First-principles data

LiAlH₄(110) surface in P4̄3m, 5.7 Å film | GGA-PBEsol | ionization potential: 7.0 eV
SrCd₂PSb(112̄0) surface in P3m1, 6.8 Å film | MACE-MPA-0 (machine-learned potential) | surface energy: 0.5 J/m²
Ti₂GaAl in Cmmm, V(Al)× defect, under +0.75% of biaxial strain in the (100) plane ({100} on the underlying tetragonal axes), 32-atom cell | GGA-PBEsol | density of states within about 0.4 eV of the Fermi level: 0.863 states/eV per atom
zinc-blende SnC in F4̄3m | r²SCAN | volume: 16 Å³ per atom